Computed values

We ran MACE-MPA-0 (machine-learned potential) on Y2TaNbO8 [C2] (+2.25% biaxial strain in the (010) plane) and found that its energy relative to the unstrained cell is 11.83 meV/atom and its mean in-plane stress, positive in tension is 6.364 GPa.

When SiSn [#186] is calculated with PET-OMat-S (machine-learned potential), the lowest optical phonon at the zone centre (negative if imaginary) is 45.38 cm⁻¹.

We ran PBE on GeSi2N4 [P21/m] and found that its hole mass (harmonic mean over directions) is 1.157 m_e.

When Mn2FeO3 [#164] is calculated with SevenNet-l3i5 (machine-learned potential), the volume is 11.4 Å³/atom.

When LiRuSc2 [Fm-3m] is calculated with SevenNet-0 (machine-learned potential), the volume is 17.5 Å³/atom.

When an isolated sheet of iron(II) bromide (+1% biaxial strain in its plane) is calculated with PBE, the density of states within about 0.2 eV of the Fermi level is 1.015 states/eV per atom, the spin polarisation near the Fermi level is -100 %, the largest spin moment on one atom is 3.502 μB, the energy relative to the unstrained cell is 1.872 meV/atom and the mean in-plane stress, positive in tension is 0.420 N/m.

We ran MACE-MPA-0 (machine-learned potential) on Lu2GaScSe6 [#187] and found that its shear modulus (Hill average) is 19.02 GPa, its Young's modulus (Hill average) is 51.38 GPa, its elastic constant C11 is 79.99 GPa, its elastic constant C12 is 56.36 GPa, its elastic constant C13 is 40.87 GPa and its elastic constant C33 is 80.42 GPa.

When ScVMo2 [#10] is calculated with PBEsol, the bulk modulus is 174 GPa.